monoclinic InGaZnO₄ [P2/m], Al_Zn-V_In complex, with its cations ordered, on the In site with 6 O neighbours at a mean 2.19 Å, net spin 1 μB at charge -1 and 0 μB at charge -2
functional: r2SCAN + one-dimensional multiphonon theory with HSE06 coupling
remark: such values missed their lab check badly, and real capture can be far faster
direct non-radiative multiphonon capture cross-section for electrons at 300 K, defect initially in charge state -1: 4.7e-19 cm²

hexagonal BN, N_B, net spin 0 μB at charge 0 and 1 μB at charge -1
functional: r2SCAN + one-dimensional multiphonon theory with HSE06 coupling
remark: the same atoms are lower as another defect; one vibration describes it poorly; such values missed their lab check badly, and real capture can be far faster
direct non-radiative multiphonon capture cross-section for electrons at 300 K, defect initially in charge state 0: 3.5e-22 cm²

cubic Y2O3 [Ia-3], Zr on Y's site, on the Y site with 6 O neighbours at a mean 2.28 Å, net spin 1 μB at charge 0 and 0 μB at charge -1, in a metastable form at charge -1
functional: r2SCAN + one-dimensional multiphonon theory with HSE06 coupling
remark: such values missed their lab check badly, and real capture can be far faster
direct non-radiative multiphonon capture cross-section for electrons at 300 K, defect initially in charge state 0: 8.9e-18 cm²

monoclinic ZrO₂, Sb_Zr, net spin 1 μB at charge 0 and 0 μB at charge -1
functional: HISS + one-dimensional multiphonon theory with HSE06 coupling
remark: one charge is never the lowest (negative U); such values missed their lab check badly, and real capture can be far faster
direct non-radiative multiphonon capture cross-section for electrons at 300 K, defect initially in charge state 0: 8.7e-19 cm²

AlN, Be_Al-Hᵢ complex, net spin 1 μB at charge -1 and 0 μB at charge -2
functional: r2SCAN + one-dimensional multiphonon theory with HSE06 coupling
remark: one charge is never the lowest (negative U); the pair isn't bound at some charges; from an extrapolated curve; other routes probably dominate; depends on where the coupling is taken; such values missed their lab check badly, and real capture can be far faster
hole capture cross-section σ_p at 300 K via direct multiphonon emission, defect charge q = -2 before capture: 4e-17 cm²

4H-SiC [P6₃mc], V_Si-Hᵢ complex, on the hexagonal site of Si, net spin 1 μB at charge 0 and 2 μB at charge -1
functional: HSE06 + one-dimensional multiphonon theory
remark: may be a broken-symmetry spin state; the spin is unsure; other routes probably dominate; such values missed their lab check badly, and real capture can be far faster
direct non-radiative multiphonon capture cross-section for electrons at 300 K, defect initially in charge state 0: 1.1e-24 cm²
direct non-radiative multiphonon capture cross-section for electrons at 450 K, defect initially in charge state 0: 3.2e-24 cm²
electron trapping coefficient at 300 K via direct multiphonon emission, trap charge state 0 prior to capture: 2.1e-17 cm³/s
hole capture cross-section σ_p at 300 K via direct multiphonon emission, defect charge q = -1 before capture: 3.2e-20 cm²
hole capture cross-section σ_p at 150 K via direct multiphonon emission, defect charge q = -1 before capture: 3.4e-20 cm²
hole capture cross-section σ_p at 450 K via direct multiphonon emission, defect charge q = -1 before capture: 5.8e-20 cm²

alpha-Al₂O₃, La_Al-V_O complex, net spin 1 μB at charge -1 and 0 μB at charge -2
functional: r2SCAN + one-dimensional multiphonon theory with HSE06 coupling
remark: the spin is unsure; a lower electronic state was found; one charge would lose its carrier to a band; depends on where the coupling is taken; such values missed their lab check badly, and real capture can be far faster
direct non-radiative multiphonon capture cross-section for electrons at 300 K, defect initially in charge state -1: 3.8e-23 cm²

Si, Ga_Si-Mnᵢ complex, net spin 5 μB at charge +1 and 4 μB at charge 0
functional: r2SCAN + one-dimensional multiphonon theory with HSE06 coupling
remark: the carrier changes its orbital on the way; from an extrapolated curve; other routes probably dominate; such values missed their lab check badly, and real capture can be far faster
direct non-radiative multiphonon capture cross-section for electrons at 300 K, defect initially in charge state +1: 8.3e-16 cm²

bixbyite In2O3 [Ia-3], Mg on In's site next to a vacancy of In, on the In site with 6 O neighbours at a mean 2.18 Å and the In site with 6 O neighbours at a mean 2.19 Å, net spin 3 μB at charge +1 and 2 μB at charge 0
functional: r2SCAN + one-dimensional multiphonon theory with HSE06 coupling
remark: the same atoms are lower as another defect; the host also self-traps holes; such values missed their lab check badly, and real capture can be far faster
hole capture cross-section σ_p at 300 K via direct multiphonon emission, defect charge q = 0 before capture: 1.5e-15 cm²

beta-Si₃N₄, B_Si-O_N complex, on the N site with 3 Si neighbours at a mean 1.74 Å, net spin 1 μB at charge -1 and 0 μB at charge -2, in a metastable form at charge -2
functional: r2SCAN + one-dimensional multiphonon theory with HSE06 coupling
remark: one charge is never the lowest (negative U); the pair isn't bound at some charges; from an extrapolated curve; other routes probably dominate; such values missed their lab check badly, and real capture can be far faster
hole capture cross-section σ_p at 300 K via direct multiphonon emission, defect charge q = -2 before capture: 3.2e-22 cm²

rutile TiO₂ [P4₂/mnm], Hᵢ, net spin 0 μB at charge +1 and 1 μB at charge 0
functional: HISS + one-dimensional multiphonon theory with HSE06 coupling
remark: depends on the cell's size; from an extrapolated curve; other routes probably dominate; such values missed their lab check badly, and real capture can be far faster
direct non-radiative multiphonon capture cross-section for electrons at 300 K, defect initially in charge state +1: 2.9e-16 cm²

diamond-cubic Ge [Fd-3m], As on Ge's site next to Bi on Ge's site, net spin 0 μB at charge +2 and 1 μB at charge +1
functional: HSE06 + one-dimensional multiphonon theory
remark: one charge is never the lowest (negative U); the pair isn't bound at some charges; other routes probably dominate; such values missed their lab check badly, and real capture can be far faster
hole capture cross-section σ_p at 300 K via direct multiphonon emission, defect charge q = +1 before capture: 3.1e-18 cm²
hole capture cross-section σ_p at 150 K via direct multiphonon emission, defect charge q = +1 before capture: 1.9e-19 cm²
hole capture cross-section σ_p at 450 K via direct multiphonon emission, defect charge q = +1 before capture: 8.1e-18 cm²
direct multiphonon hole capture coefficient at 300 K for the defect in charge state +1: 5.9e-11 cm³/s
local Arrhenius activation energy of the cross-section for capturing a hole at charge +1, near 300 K: 0.08 eV

rhombohedral perovskite LaAlO₃, Hᵢ, net spin 1 μB at charge 0 and 0 μB at charge -1
functional: r2SCAN + one-dimensional multiphonon theory with HSE06 coupling
remark: one charge is never the lowest (negative U); one vibration describes it poorly; such values missed their lab check badly, and real capture can be far faster
direct non-radiative multiphonon capture cross-section for electrons at 300 K, defect initially in charge state 0: 1.4e-14 cm²

GaAs, V_As-Hᵢ complex, net spin 1 μB at charge -1 and 0 μB at charge -2
functional: r2SCAN + one-dimensional multiphonon theory with HSE06 coupling
remark: one charge is never the lowest (negative U); the same atoms are lower as another defect; one vibration describes it poorly; such values missed their lab check badly, and real capture can be far faster
direct non-radiative multiphonon capture cross-section for electrons at 300 K, defect initially in charge state -1: 2.3e-19 cm²

zinc-blende GaSb [F-43m], Sb on Ga's site, net spin 0 μB at charge +2 and 1 μB at charge +1
functional: HSE06 + one-dimensional multiphonon theory
remark: other routes probably dominate; depends on where the coupling is taken; such values missed their lab check badly, and real capture can be far faster
hole capture cross-section σ_p at 300 K via direct multiphonon emission, defect charge q = +1 before capture: 4e-20 cm²
hole capture cross-section σ_p at 150 K via direct multiphonon emission, defect charge q = +1 before capture: 5.6e-22 cm²
hole capture cross-section σ_p at 450 K via direct multiphonon emission, defect charge q = +1 before capture: 3.1e-19 cm²
direct multiphonon hole capture coefficient at 300 K for the defect in charge state +1: 6.9e-13 cm³/s
local Arrhenius activation energy of the cross-section for capturing a hole at charge +1, near 300 K: 0.15 eV

monoclinic HfO₂ [P2₁/c], W_Hf-V_Hf complex, net spin 1 μB at charge -1 and 0 μB at charge -2
functional: DD-r2SCAN + one-dimensional multiphonon theory with HSE06 coupling
remark: one charge is never the lowest (negative U); the host also self-traps holes; from an extrapolated curve; near or past the s-wave limit, so it only shows fast capture; such values missed their lab check badly, and real capture can be far faster
hole capture cross-section σ_p at 300 K via direct multiphonon emission, defect charge q = -2 before capture: 1.8e-13 cm²

wurtzite GaN [P63mc], Ge on Ga's site next to a vacancy of N, net spin 1 μB at charge +1 and 0 μB at charge 0
functional: HISS + one-dimensional multiphonon theory with HSE06 coupling
remark: other routes probably dominate; such values missed their lab check badly, and real capture can be far faster
direct non-radiative multiphonon capture cross-section for electrons at 300 K, defect initially in charge state +1: 1.3e-15 cm²

hexagonal La₂O₃ [P3̄m1], Cu_La, net spin 1 μB at charge -1 and 0 μB at charge -2
functional: HSE06 + one-dimensional multiphonon theory
remark: it has rearranged away from the named sites; one vibration describes it poorly; the host also self-traps holes; other routes probably dominate; depends on where the coupling is taken; such values missed their lab check badly, and real capture can be far faster
hole capture cross-section σ_p at 300 K via direct multiphonon emission, defect charge q = -2 before capture: 1.3e-15 cm²
hole capture cross-section σ_p at 150 K via direct multiphonon emission, defect charge q = -2 before capture: 7.5e-16 cm²
hole capture cross-section σ_p at 450 K via direct multiphonon emission, defect charge q = -2 before capture: 3.1e-15 cm²
direct multiphonon hole capture coefficient at 300 K for the defect in charge state -2: 1e-08 cm³/s
local Arrhenius activation energy of the cross-section for capturing a hole at charge -2, near 300 K: 0.04 eV

tetragonal SrTiO3 [I4/mcm], Au on Ti's site, net spin 0 μB at charge +1 and 1 μB at charge 0
functional: HSE06 + one-dimensional multiphonon theory
remark: one charge is never the lowest (negative U); the carrier changes its orbital on the way; depends on the cell's size; may include a distortion of the host itself; such values missed their lab check badly, and real capture can be far faster
hole capture cross-section σ_p at 300 K via direct multiphonon emission, defect charge q = 0 before capture: 3.8e-17 cm²
hole capture cross-section σ_p at 150 K via direct multiphonon emission, defect charge q = 0 before capture: 2.8e-17 cm²
hole capture cross-section σ_p at 450 K via direct multiphonon emission, defect charge q = 0 before capture: 5.1e-17 cm²
direct multiphonon hole capture coefficient at 300 K for the defect in charge state 0: 2.5e-10 cm³/s
local Arrhenius activation energy of the cross-section for capturing a hole at charge 0, near 300 K: 0.02 eV

zinc-blende AlAs [F-43m], vacancy of As, net spin 0 μB at charge +1 and 1 μB at charge 0
functional: HSE06 + one-dimensional multiphonon theory
remark: one charge is never the lowest (negative U); the carrier changes its orbital on the way; from an extrapolated curve; such values missed their lab check badly, and real capture can be far faster
hole capture cross-section σ_p at 300 K via direct multiphonon emission, defect charge q = 0 before capture: 9.5e-19 cm²
hole capture cross-section σ_p at 150 K via direct multiphonon emission, defect charge q = 0 before capture: 4.6e-21 cm²
hole capture cross-section σ_p at 450 K via direct multiphonon emission, defect charge q = 0 before capture: 1.3e-17 cm²
direct multiphonon hole capture coefficient at 300 K for the defect in charge state 0: 1.1e-11 cm³/s
local Arrhenius activation energy of the cross-section for capturing a hole at charge 0, near 300 K: 0.19 eV

zinc-blende SiGe [F-43m], vacancy of Si next to interstitial H, an ordered alloy, net spin 2 μB at charge -1 and 1 μB at charge -2
functional: r2SCAN + one-dimensional multiphonon theory with HSE06 coupling
remark: the spin is unsure; from an extrapolated curve; other routes probably dominate; such values missed their lab check badly, and real capture can be far faster
hole capture cross-section σ_p at 300 K via direct multiphonon emission, defect charge q = -2 before capture: 4.2e-21 cm²

InP, Cr_In, net spin 2 μB at charge +1 and 3 μB at charge 0
functional: r2SCAN + one-dimensional multiphonon theory with HSE06 coupling
remark: may be a broken-symmetry spin state; such values missed their lab check badly, and real capture can be far faster
hole capture cross-section σ_p at 300 K via direct multiphonon emission, defect charge q = 0 before capture: 1.6e-14 cm²

sinoite (Si₂N₂O), Sc_Si, net spin 2 μB at charge +1 and 1 μB at charge 0
functional: DD-r2SCAN + one-dimensional multiphonon theory with HSE06 coupling
remark: near or past the s-wave limit, so it only shows fast capture; such values missed their lab check badly, and real capture can be far faster
hole capture cross-section σ_p at 300 K via direct multiphonon emission, defect charge q = 0 before capture: 8.7e-14 cm²

2H-MoS₂ [P6₃/mmc], Hᵢ, net spin 0 μB at charge +1 and 1 μB at charge 0
functional: DD-r2SCAN + one-dimensional multiphonon theory with HSE06 coupling
remark: one vibration describes it poorly; from an extrapolated curve; other routes probably dominate; near or past the s-wave limit, so it only shows fast capture; such values missed their lab check badly, and real capture can be far faster
direct non-radiative multiphonon capture cross-section for electrons at 300 K, defect initially in charge state +1: 6.9e-13 cm²

beta-Ga₂O₃, Sn_Ga-V_O complex, on the Ga site with 4 O neighbours at a mean 1.84 Å and the O site with 3 Ga neighbours at a mean 1.91 Å, net spin 1 μB at charge +2 and 0 μB at charge +1, in a metastable form at charge +2
functional: r2SCAN + one-dimensional multiphonon theory with HSE06 coupling
remark: one charge is never the lowest (negative U); the pair isn't bound at some charges; the host also self-traps holes; the repulsion is overstated; such values missed their lab check badly, and real capture can be far faster
hole capture cross-section σ_p at 300 K via direct multiphonon emission, defect charge q = +1 before capture: 1.8e-21 cm²

alpha-quartz SiO₂, V_O-Hᵢ complex, net spin 0 μB at charge +1 and 1 μB at charge 0
functional: r2SCAN + one-dimensional multiphonon theory with HSE06 coupling
remark: one charge is never the lowest (negative U); one vibration describes it poorly; such values missed their lab check badly, and real capture can be far faster
hole capture cross-section σ_p at 300 K via direct multiphonon emission, defect charge q = 0 before capture: 1.4e-20 cm²

rutile SnO₂ [P4₂/mnm], V_O, net spin 1 μB at charge +1 and 0 μB at charge 0
functional: DD-r2SCAN + one-dimensional multiphonon theory with HSE06 coupling
remark: from an extrapolated curve; near or past the s-wave limit, so it only shows fast capture; such values missed their lab check badly, and real capture can be far faster
direct non-radiative multiphonon capture cross-section for electrons at 300 K, defect initially in charge state +1: 3.5e-12 cm²

diamond (C), Cᵢ, net spin 1 μB at charge -1 and 0 μB at charge -2, in a metastable form at charge -1
functional: HISS + one-dimensional multiphonon theory with HSE06 coupling
remark: other routes probably dominate; such values missed their lab check badly, and real capture can be far faster
direct non-radiative multiphonon capture cross-section for electrons at 300 K, defect initially in charge state -1: 1.5e-21 cm²

HfZrO₄ [Pc], Y_Zr, net spin 1 μB at charge 0 and 0 μB at charge -1
functional: r2SCAN + one-dimensional multiphonon theory with HSE06 coupling
remark: the same atoms are lower as another defect; the host also self-traps holes; from an extrapolated curve; such values missed their lab check badly, and real capture can be far faster
hole capture cross-section σ_p at 300 K via direct multiphonon emission, defect charge q = -1 before capture: 3.9e-16 cm²